When Zr<sub>2</sub>CuAl (Amm2, #38) is calculated with r2SCAN meta-GGA, the states at the Fermi level is 1.05 per eV per atom. When TiCr (P2<sub>1</sub>/m, #11) is calculated with r2SCAN meta-GGA, the states at the Fermi level is 0.67 per eV per atom. When MgAgIn (P-62m, #189) is calculated with r2SCAN meta-GGA, the states at the Fermi level is 0.29 per eV per atom. We ran r2SCAN meta-GGA on Ag<sub>4</sub>Au<sub>2</sub>Ga (P-1, #2) and found that its states at the Fermi level is 0.29 per eV per atom. We ran r2SCAN meta-GGA on Y2SiSe (I41/amd) and found that its states at the Fermi level is 0.13 per eV per atom. We ran r2SCAN meta-GGA on PdCu2Au2Zn2 (C2/m) and found that its states at the Fermi level is 0.28 per eV per atom. We ran r2SCAN meta-GGA on Mn<sub>2</sub>Pd<sub>6</sub>Sb (C2/m, #12) and found that its states at the Fermi level is 0.56 per eV per atom. When YMg<sub>3</sub>Rh (P2<sub>1</sub>/m, #11) is calculated with r2SCAN meta-GGA, the states at the Fermi level is 0.43 per eV per atom. When Zr<sub>2</sub>Rh<sub>5</sub>Sn (Pbam, #55) is calculated with r2SCAN meta-GGA, the states at the Fermi level is 0.44 per eV per atom. We ran r2SCAN meta-GGA on Y<sub>4</sub>RhS<sub>3</sub> (Cmmm, #65) and found that its states at the Fermi level is 0.61 per eV per atom. We ran r2SCAN meta-GGA on MoMn<sub>5</sub> (F-43m, #216) and found that its states at the Fermi level is 0.75 per eV per atom. When TlAg2MnCl6 (P1) is calculated with r²SCAN+U+rVV10, the states at the Fermi level is 0.19 per eV per atom. We ran r2SCAN meta-GGA on Cr<sub>2</sub>Se<sub>3</sub> (P-31c, #163) and found that its states at the Fermi level is 0.036 per eV per atom. When La<sub>5</sub>CdSi<sub>2</sub> (I4/mcm, #140) is calculated with r2SCAN meta-GGA, the states at the Fermi level is 0.88 per eV per atom. We ran r²SCAN+rVV10 on MnZrSe4 (P2/m) and found that its states at the Fermi level is 0.054 per eV per atom. We ran r2SCAN meta-GGA on half-Heusler ScPtBi and found that its states at the Fermi level is 0.008 per eV per atom. We ran r2SCAN meta-GGA on Sr<sub>2</sub>MgZn<sub>4</sub>Sn<sub>3</sub> (P-4m2, #115) and found that its states at the Fermi level is 0.29 per eV per atom. When CaY<sub>2</sub>CSb (P4/mmm, #123) is calculated with r2SCAN meta-GGA, the states at the Fermi level is 0.39 per eV per atom. When CuSc<sub>6</sub>S<sub>4</sub> (Cmcm, #63) is calculated with r2SCAN meta-GGA, the states at the Fermi level is 0.52 per eV per atom. We ran r2SCAN meta-GGA on IrZnGe (P4/nmm, #129) and found that its states at the Fermi level is 0.30 per eV per atom. We ran r2SCAN meta-GGA on Y<sub>2</sub>RhAl<sub>3</sub> (R-3m, #166) and found that its states at the Fermi level is 0.53 per eV per atom. We ran r2SCAN meta-GGA on IrCuZn (P3m1, #156) and found that its states at the Fermi level is 0.57 per eV per atom. When HfZrTiNi3PdAs4 (Pm) is calculated with r2SCAN meta-GGA, the states at the Fermi level is 0.14 per eV per atom. We ran r2SCAN meta-GGA on CaPd<sub>12</sub>Sn<sub>3</sub> (P4/mmm, #123) and found that its states at the Fermi level is 0.39 per eV per atom. When Y2IrPd3Ga4 (P-4m2) is calculated with r2SCAN meta-GGA, the states at the Fermi level is 0.56 per eV per atom. We ran r2SCAN meta-GGA on BaRhSn (C2/m, #12) and found that its states at the Fermi level is 0.42 per eV per atom. We ran r2SCAN meta-GGA on MoCrAl<sub>2</sub>B<sub>2</sub> (Amm2, #38) and found that its states at the Fermi level is 0.24 per eV per atom. When LaYSc (P4/nmm) is calculated with r2SCAN meta-GGA, the states at the Fermi level is 1.35 per eV per atom. We ran r2SCAN meta-GGA on Bi12ZnO20 (I23) and found that its states at the Fermi level is 0.52 per eV per atom. When CuAl (P4/mmm, #123) is calculated with r2SCAN meta-GGA, the states at the Fermi level is 0.27 per eV per atom. When Y<sub>2</sub>HfCo (Pnma, #62) is calculated with r2SCAN meta-GGA, the states at the Fermi level is 1.06 per eV per atom. We ran r2SCAN meta-GGA on CaRhPd2Ga4 (R-3m) and found that its states at the Fermi level is 0.44 per eV per atom.